At the TASK level, a vacant O site near the amorphous Al2O3/monolayer WSe2 interface (distance to interface 2 = 3.8 Å, in a-Al2O3, Al coordination number 3) (remark: one site in one model; a metastable level in HSE06; a nearby site is lower; a lower state of another sort isn't counted; the same calculation in HSE06 missed its lab check) shows a trap energy above the valence band of 1L WSe2, +1/0 transition of 1.26 eV. According to r2SCAN+rVV10, interstitial H near the interface of amorphous HfO2 on monolayer WSe2 (0.3 Å into the monolayer WSe2 from interface 1, bonded to 1 O at charge +1, bonded to 1 Hf at charge -1) (remark: one site in one model; one charge is only metastable; the same calculation in HSE06 missed its lab check) has a trap energy above the valence band of 1L WSe2, +1/0 transition of 2.73 eV and a trap energy above the valence band of 1L WSe2, 0/-1 transition of -0.09 eV.